Calculations on a neutral magnesium-site vacancy (site 1 of 3) in Zn3CdMg3O7 (space group Cm, no. 8) (28-atom simulation cell) with vdW-DF2 yield a largest spin moment on one atom of 0.464 μB.

With HSE06, we obtain for MgHf2In (space group P4/mmm) a theoretical band gap of 0.00 eV.

Calculations on lead replacing lithium (site 1 of 2) in Li3HTeO4 (space group P21/m, no. 11) (1 out of 12) with mBEEF (remark: doubtful: it includes the strain energy of another functional's geometry) yield a substitution energy of 4.41 eV.

With r2SCAN+D3(BJ), we obtain for a (110)-oriented Cu5Rh2 surface (space group C2/c, no. 15) (thickness t = 8.3 Å) a work function of 4.77 eV.

With r²SCAN, we obtain for iron replacing nickel (site 1 of 5) in GaNi14Ta (space group P4/mmm, no. 123) (1 out of 28) a lattice constant a of 5.017 Å, a lattice constant c of 7.051 Å, a mean distance from the doped site to its 12 nearest neighbours of 2.492 Å and a change in volume per atom of 0.315 %.

Calculations on ScAgHfS4 (space group Imma) with PBEsol yield a hole mass (harmonic mean over directions) of 0.323 m_e.

Calculations on AlZn4Ti5 (space group P4/mmm, no. 123) with PBEsol yield a lowest optical phonon at the zone centre (negative if imaginary) of 71.79 cm⁻¹.

Calculations on a neutral zirconium-site vacancy in TiZrSr2O6 (space group C2/m, no. 12) (40-atom simulation cell) with HSE06 yield a theoretical widest gap near the Fermi level of 2.256 eV, a theoretical gap between filled and empty levels of 0.000 eV, a net spin moment of the cell of 4 μB and a largest spin moment on one atom of 0.782 μB.

Calculations on Ni3Pt4V (space group I4/mmm, no. 139) with HISS yield a density of states within about 0.4 eV of the Fermi level of 0.241 states/eV per atom, a spin polarisation near the Fermi level of -16.66 % and a largest spin moment on one atom of 1.438 μB.

Calculations on aluminum replacing ruthenium in tetragonal perovskite RuSrO3 (space group I4/mcm, no. 140) (dopant: Al, 12.5%) with r²SCAN yield a lattice constant a of 5.500 Å, a lattice constant c of 7.904 Å, a mean distance from the doped site to its 6 nearest neighbours of 1.926 Å and a change in volume per atom of -1.428 %.

With r²SCAN, we obtain for a (11-20)-oriented NiPtF2 surface (space group R-3m, no. 166) (thickness t = 4.2 Å) (remark: doubtful) a density of states within about 0.2 eV of the Fermi level of 0.374 states/eV per atom and a spin polarisation near the Fermi level of -61.52 %.

With PBEsol+D3, we obtain for Ga8Te3Se5 (space group Cm) a theoretical smallest direct gap of 0.573 eV.

Calculations on a (100)-oriented Al2BaS4 surface (space group I422, no. 97) (thickness t = 7.7 Å) with HSEsol+SOC yield an ionization potential of 7.02 eV.

With LDA, we obtain for sulfur replacing iodine (site 2 of 2) in SnInI3 (space group Cmcm, no. 63) (1 out of 18) a net spin moment of the cell of 1 μB and a largest spin moment on one atom of 0.397 μB.

With DD-RSH-CAM, we obtain for a neutral fluorine-site vacancy (site 1 of 2) in LiH2AsOF6 (space group Imma, no. 74) (44-atom simulation cell) a theoretical gap between filled and empty levels of 6.683 eV and a net spin moment of the cell of 1 μB.

With r²SCAN, we obtain for a (110)-oriented NiPt3 surface (space group Pmmm, no. 47) (thickness t = 8.8 Å) a work function of 5.40 eV.